trigonal Tl3In5Te4 (P3m1) by DFT (PBEsol) -> density of states within about 0.4 eV of the Fermi level 0.238 states/eV per atom, energy of mixing from In2Te and Tl2Te in the P-3m1 structure 6.890 meV/atom
In7N3P3As (Cm), Si substituting for In (site 1 of 7), 14.3% Si by DFT (PBEsol) -> density of states within about 0.4 eV of the Fermi level 0.175 states/eV per atom
Mo3VSe8 (Pmm2) by r2SCAN+D3(BJ) -> density of states within about 0.4 eV of the Fermi level 0.325 states/eV per atom
WMo14Al (P4/mmm), neutral Mo vacancy (site 2 of 5), 32-atom cell by v2-sregTM -> density of states within about 0.4 eV of the Fermi level 0.688 states/eV per atom
Ni5Cu3In4 (P3m1) by DFT (PBEsol) -> density of states within about 0.4 eV of the Fermi level 0.556 states/eV per atom
Ta3NbV2C6 (P3m1), neutral C vacancy (site 4 of 6), 48-atom cell by r2SCAN meta-GGA -> density of states within about 0.4 eV of the Fermi level 0.403 states/eV per atom
orthorhombic Nb2MoVS8 (Imm2) by rVV10 -> density of states within about 0.4 eV of the Fermi level 0.645 states/eV per atom
trigonal SnPd15Te16 (P-3m1) by MS-PBEl -> density of states within about 0.4 eV of the Fermi level 0.515 states/eV per atom
La6In2Al (P31m), neutral Al-on-In antisite, 27-atom cell by r2SCAN meta-GGA -> density of states within about 0.4 eV of the Fermi level 1.183 states/eV per atom
hexagonal Ti5Ge3 (P63/mcm) by r2SCAN+SOC -> density of states within about 0.4 eV of the Fermi level 0.671 states/eV per atom
Y2Ni4ZnGe3 (C222), Cu substituting for Ni (site 2 of 3), 1 in 12 by r2SCAN+rVV10 -> density of states within about 0.4 eV of the Fermi level 0.598 states/eV per atom
tetragonal Ti5Se4 (I4/m), point defect Pt_Ti (12-fold site), 1 out of 15 by DFT (PBEsol) -> density of states within about 0.4 eV of the Fermi level 0.730 states/eV per atom
monoclinic Ca4Cu (Cc) by optB88-vdW -> density of states within about 0.4 eV of the Fermi level 0.948 states/eV per atom
La2Ir3Ga (R-3m), neutral Ga vacancy, 24-atom cell by r2SCAN+rVV10 -> density of states within about 0.4 eV of the Fermi level 0.528 states/eV per atom
orthorhombic HfTa3C4 (Cmmm), point defect V_Ta (q = 0) (site 1 of 2), periodic cell with 32 atoms by DFT (PBEsol) -> density of states within about 0.4 eV of the Fermi level 0.240 states/eV per atom
cubic Y3PbC (Pm-3m), point defect Ge_Pb, 1 out of 8 by r2SCAN+SOC -> density of states within about 0.4 eV of the Fermi level 0.419 states/eV per atom
cubic Ir4Cu3O12 (Im-3) by SG4 -> density of states within about 0.4 eV of the Fermi level 0.791 states/eV per atom
YCu2As2 (P-3m1) by rev-vdW-DF2 -> density of states within about 0.4 eV of the Fermi level 0.444 states/eV per atom
trigonal Ba3Au2Zn2P4 (P-3m1) by DFT-LDA -> density of states within about 0.4 eV of the Fermi level 0.192 states/eV per atom
cubic Ti3Zn3N (Fd-3m), vanadium atom occupying a Ti lattice site, 1 out of 12 by r2SCAN+SOC -> density of states within about 0.4 eV of the Fermi level 0.647 states/eV per atom
rhombohedral Al4Zr2C5 (R-3m), point defect N_C (next to 5 Al), 1 out of 15 by HSE06 hybrid DFT -> density of states within about 0.4 eV of the Fermi level 0.065 states/eV per atom
Au7Al5 (C2/m), Hg substituting for Al (12-fold site), 1 in 15 by HSE06 hybrid DFT -> density of states within about 0.4 eV of the Fermi level 0.223 states/eV per atom
cubic LaCu5 (F-43m) by DFT-LDA -> density of states within about 0.4 eV of the Fermi level 0.466 states/eV per atom
SrRhCoO6 (P312) by DFT (PBEsol) -> density of states within about 0.4 eV of the Fermi level 0.769 states/eV per atom, spin polarisation near the Fermi level -3.29 %, largest spin moment on one atom 0.436 μB
cubic MnIrCoGe (F-43m), point defect Ag_Ir, 1 out of 8 by r2SCAN meta-GGA -> density of states within about 0.4 eV of the Fermi level 0.256 states/eV per atom, spin polarisation near the Fermi level 75.51 %, net spin moment of the cell 42.05 μB, largest spin moment on one atom 3.663 μB
AlB2-type NbB2 (P6/mmm), Au substituting for Nb, 1 in 8 by WC -> density of states within about 0.4 eV of the Fermi level 0.326 states/eV per atom
AgP2VS6, Mg substituting for P in a sheet, 1 in 4 by DFT (PBEsol) (remark: not the ground state; doubtful: the moment doesn't fit the electron count, so bands are partly filled on this k-mesh) -> density of states within about 0.4 eV of the Fermi level 0.334 states/eV per atom, spin polarisation near the Fermi level 23.03 %, net spin moment of the cell 2.329 μB, largest spin moment on one atom 1.243 μB
Ca2MgZn4Al3 (P-4m2), neutral Zn vacancy (site 2 of 3), 30-atom cell by DFT (PBEsol) -> density of states within about 0.4 eV of the Fermi level 0.451 states/eV per atom
MnFePt2Ni4 (Pmm2), neutral Ni vacancy (site 4 of 4), 32-atom cell by rMS-RPBEl -> density of states within about 0.4 eV of the Fermi level 0.617 states/eV per atom, spin polarisation near the Fermi level -25.27 %, net spin moment of the cell 40.95 μB, largest spin moment on one atom 3.757 μB
tetragonal Zr8Pt2InGa5 (I4/mmm) by r2SCAN meta-GGA (remark: doubtful: the cells may differ in a second way, such as a distortion that only some of them made, so their differences needn't come from the stated change) -> density of states within about 0.4 eV of the Fermi level 0.630 states/eV per atom, energy of mixing from Zr4PtIn3 and Zr4PtGa3 in the P4/mmm structure 6.040 meV/atom
tetragonal LaIrSiN (P4/nmm), point defect Pb_Ir, 1 out of 8 by HLE17 -> density of states within about 0.4 eV of the Fermi level 0.793 states/eV per atom
rhombohedral Mg3Sc6O (R-3m), point defect Mg_Sc (q = 0) (site 1 of 2), periodic cell with 40 atoms by DFT (PBEsol) -> density of states within about 0.4 eV of the Fermi level 1.269 states/eV per atom